| Crystal | Space group | System | observed | Method | Remark | Result |
|---|---|---|---|---|---|---|
| O6Si2Ti | C222 | - | - | PBE | - | heat of formation -2.76 eV/atom |
| Ba3F10Hf | Pmmm | - | - | PBE | - | heat of formation -3.77 eV/atom |
| rock-salt VN | Fm-3m | - | Debye temperature = 527 K (NaCl type, 298 K, diffraction, X-ray Debye-Waller factors) | PET-OMat-S (machine-learned potential) | - | polycrystalline longitudinal elastic wave velocity vl 8.846 km/s; speed of sound (shear waves, polycrystal) 4.915 km/s; Debye temperature ΘD from the average sound velocity 789.9 K |
| InN5Sc4 | R-3m | +1% biaxial strain in the (0001) plane | - | WC | - | directionally averaged hole effective mass (harmonic mean) 0.580 m_e |
| NbReS6W | - | two-dimensional crystal, +0.5% uniaxial strain in its plane, at right angles to a shortest lattice vector | - | HSE06@PBE | - | ionization energy 5.96 eV |
| B2Os2Th | Fddd | +1.5% biaxial strain in the (010) plane | - | r2SCAN | - | computed energy band gap 0.00 eV |
| NbVNi6 | C2/m | +2% uniaxial strain along [001] | - | MS2 | - | near-Fermi-level density of states (DOS, window half-width ≈ 0.2 eV) 0.522 states/eV per atom |
| rock-salt magnesium sulfide | - | +1.5% biaxial strain in the (111) plane | - | PET-OMat-S (machine-learned potential) | - | energy difference ΔE with respect to the unstrained lattice 3.913 meV atom⁻¹; mean in-plane stress σ∥ (positive = tensile) 2.304 GPa |
| α-Zr | P63/mmc | - | - | LDA | without LO-TO splitting | highest Γ-point phonon frequency 169 cm^-1 |
| ClI3Na4 | Pm-3m | - | - | PET-MAD-S 1.6+D3(BJ) (machine-learned potential) | - | GH 13.29 GPa; Young's modulus E in the Hill approximation 32.90 GPa; elastic modulus C11 45.56 GPa; elastic modulus C12 8.58 GPa; elastic modulus C44 10.63 GPa; isotropic Poisson ratio (VRH) 0.238 |
| Ti2W5 | Fmmm | - | - | PBEsol | - | lattice parameter a 3.147 Å; length of lattice vector b 4.484 Å; c-axis length 31.12 Å; D_calc 15.36 g/cc; average nearest-neighbor distance 2.715 Å; minimum distance from Ti to its nearest neighbors 2.728 Å |
| luzonite AlAs4Ga3 | - | at 4 GPa | - | PBEsol | - | mean atomic volume 21.6 Å3/atom |